Simulation summary

formula, symmetry, functional, formation energy per atom [eV per atom]
Ba2TiSi2O8, P4bm, DFT (PBE), -3.03
Hf2TiCN2, P3m1, SevenNet-l3i5 (machine-learned potential), -1.53